Simulation summary

Crystal; Space group; Case; Functional; Remark; Result
PtOF2; Pca21; sheet, 2 layers; rVV10; -; electron affinity 8.53 eV
Sc6GeTe4S; C2/m, #12; -; r²SCAN; -; enthalpy of formation -1.41 eV atom⁻¹
WPtAl; I-4m2, #119; Ge atom occupying an Al lattice site (next to 6 Pt and 6 W), 1 out of 8; PBEsol; -; density of electronic states g(E) within roughly 0.4 eV on either side of the Fermi level 0.484 states/eV per atom
Ba4Rh2AuZn; P-6m2, #187; neutral Au monovacancy, 32-site supercell, all Δμ = 0 relative to the elemental phases; r²SCAN; -; formation energy 1.57 eV
BaMgBiF(100) slab; P4/nmm, #129; 13.9 Å thick; HISS+SOC; -; ionization energy 3.36 eV
Pb3Sc4O9; R-3m; -; PBEsol; -; calculated bandgap energy 2.21 eV
In2Te; P-3m1, #164; neutral In self-interstitial, 54-atom supercell, In-rich conditions; OFR2; doubtful: it includes the strain energy of another functional's geometry; formation energy 0.82 eV
RbNbAsO5Cl(100) slab; P4/nmm, #129; 10.0 Å thick; r²SCAN; -; electron affinity 4.17 eV
Fe7Co2; P-3m1; (10-10) surface, 10.3 Å film; PBEsol; -; maximum local spin moment 2.816 μB
LaFe2Si(11-20) slab; R3m, #160; 7.8 Å thick; r²SCAN; -; total magnetic moment per atom 0.99 μB/atom
TiIr2RhAl4; R-3m; (11-20) surface, 8.5 Å film; r²SCAN; not the ground state; "nearest-neighbor distance averaged over all atoms 2.528 Å; distance between the top and bottom atomic planes of the slab 7.333 Å; shortest interatomic contact 2.483 Å"
HfZr3S6Se2; P2/m, #10; Lu atom occupying a Zr lattice site (site 3 of 3), 1 out of 6; r2SCAN+D3(BJ); -; "lattice parameter along the a axis 6.422 Å; lattice parameter b 3.711 Å; unit-cell parameter c 11.79 Å; ⟨d⟩ from the doped site to its 6 NNs 2.667 Å; atomic volume change ΔΩ/Ω0 -0.118 %"
La2Pd6P(0001) slab; R-3m, #166; 17.0 Å thick; HSE06; -; density of electronic states g(E) within roughly 0.2 eV on either side of the Fermi level 0.272 states/eV per atom
LaFe2PN; Cmcm, #63; -; PBEsol; -; compression modulus 192 GPa
HfSi2C3; P3m1, #156; -; HSE06; -; "calculated max. energy gap near EF 1.758 eV; calculated highest occupied to lowest unoccupied eigenvalue gap 1.758 eV"
Fe3Ni(0001) slab; R-3m, #166; 4.0 Å thick; HSE06; doubtful: it includes the strain energy of another functional's geometry; surface energy γ 2.20 J/m^2